r²SCAN + SOC run on Y12SnSi4S28 in P1 finished: r2SCAN Eg w/ SOC = 1.99 eV
r²SCAN+rVV10 run on K₃Ac₃ZrS₈ in R3̄m, #166 finished: calculated VBM–CBM gap = 2.53 eV
r2SCAN meta-GGA run on Mg₄Ag₁₅Ga in P4/mmm, #123 finished: mean net atomic charge of Mg from Bader analysis = 1.57 e, mean net atomic charge of Ag from Bader analysis = -0.43 e, mean net atomic charge of Ga from Bader analysis = 0.24 e
r2SCAN meta-GGA run on CaCu₆Ga₄ in P6̄m2, #187 finished: EFG tensor eigenvalue Vzz for Ca = -0.72 ×10²¹ V/m², ηQ(Ca) = 0.00, size of the Ca NMR quadrupolar coupling CQ = 0.708 MHz, maximum calcium nuclear quadrupole resonance (NQR) frequency = 0.152 MHz
r2SCAN meta-GGA run on V₂Pd in P4/nmm, #129 finished: G = 54.1 GPa, elastic modulus = 146 GPa, Poisson's ratio (μ) = 0.35, crystal density = 8.29 g cm⁻³, modulus of hydrostatic compression = 167 GPa, elastic anisotropy (universal index) = 0.18
r²SCAN+rVV10 run on AgTeO₂F in P2₁/m, #11 finished: formation enthalpy = -1.05 eV per atom
r²SCAN+rVV10 run on CaZn2Br6·6H2O in C2/m finished: EFG tensor eigenvalue Vzz for Ca = 0.95 ×10²¹ V/m², ηQ(Ca) = 0.28, size of the Ca NMR quadrupolar coupling CQ = 0.942 MHz, maximum calcium nuclear quadrupole resonance (NQR) frequency = 0.200 MHz
r²SCAN+rVV10 run on ScIn₄I₇ in C2/m, #12 finished: mean net atomic charge of Sc from Bader analysis = 1.79 e, mean net atomic charge of In from Bader analysis = 0.64 e, mean net atomic charge of I from Bader analysis = -0.62 e
r2SCAN meta-GGA run on Ba₉Mg₄H in I4/m, #87 finished: magnetization M = 0.00 Bohr magnetons per atom
r2SCAN meta-GGA run on KCaBeF₅ in C2/c, #15 finished: me* = 0.63 m0
r2SCAN meta-GGA run on Ti₃Se in I4̄, #82 finished: average volume per atom = 16.2 Å3/atom
r2SCAN meta-GGA run on CaYPd₄Ge₂ in P6̄m2, #187 finished: EFG tensor eigenvalue Vzz for Ge = 10.0 ×10²¹ V/m², ηQ(Ge) = 0.00, size of the Ge NMR quadrupolar coupling CQ = 47.5 MHz, maximum germanium nuclear quadrupole resonance (NQR) frequency = 7.92 MHz